Simulation summary

With r²SCAN+D3(BJ), we obtain for the F_i^0 defect in TiMoS2Se2 (space group No. 156) (24 atoms/cell) a mean density of states in a window of roughly ±0.4 eV centred on EF of 0.212 states/eV per atom. Calculations on the Va_S^0 defect (site 7 of 8) in NbW2MoS8 (space group No. 156) (36 atoms/cell) with vdW-DF-cx yield a mean density of states in a window of roughly ±0.4 eV centred on EF of 0.252 states/eV per atom. Calculations on WMoP3As (space group No. 8) with PBEsol yield a mean density of states in a window of roughly ±0.4 eV centred on EF of 0.192 states/eV per atom. Calculations on SrCaRu2O6 (space group No. 121) with PBEsol yield a mean density of states in a window of roughly ±0.4 eV centred on EF of 0.590 states/eV per atom, a spin polarisation in the vicinity of the Fermi level of -19.18 % and a maximum local spin moment of 1.076 μB. Calculations on Sn substituting for Bi in InBi (space group P4/nmm) (under +0.5% of biaxial strain in the (001) plane, 12.5% Sn) with PBE yield a mean density of states in a window of roughly ±0.4 eV centred on EF of 0.431 states/eV per atom. With r²SCAN, we obtain for the O_i^0 defect in L10 NiFe (space group No. 123) (32 atoms/cell) a mean density of states in a window of roughly ±0.4 eV centred on EF of 0.604 states/eV per atom, a spin polarisation in the vicinity of the Fermi level of -57.08 %, a total magnetic moment per cell of 57.28 μB and a maximum local spin moment of 2.961 μB. With PBE+D3(BJ), we obtain for a neutral Cl vacancy in ZrTiBr3Cl3 (space group P31m) (24-atom cell) a mean density of states in a window of roughly ±0.4 eV centred on EF of 0.432 states/eV per atom, a spin polarisation in the vicinity of the Fermi level of 59.39 %, a total magnetic moment per cell of 2.431 μB and a maximum local spin moment of 0.747 μB. Calculations on Au substituting for Cu (site 3 of 3) in Pd3Cu3In2 (space group Pmm2) (16.7% Au) with LDA yield a mean density of states in a window of roughly ±0.4 eV centred on EF of 0.324 states/eV per atom. Calculations on Pb substituting for Ag (site 3 of 3) in AgCuAl3 (space group P3m1) (1 in 9) with RPBE yield a mean density of states in a window of roughly ±0.4 eV centred on EF of 0.275 states/eV per atom. With PBEsol, we obtain for the C_i^0 defect in Ti2CS MAX phase (32 atoms/cell) a mean density of states in a window of roughly ±0.4 eV centred on EF of 0.325 states/eV per atom. Calculations on MoTa3O8 (space group No. 8) with PBE yield a mean density of states in a window of roughly ±0.4 eV centred on EF of 0.242 states/eV per atom and a spin polarisation in the vicinity of the Fermi level of -23.59 %. Calculations on the P_C defect in ordered Ta0.5Nb0.5C (space group No. 187) (12.5% P doping) with PBE yield a mean density of states in a window of roughly ±0.4 eV centred on EF of 0.400 states/eV per atom.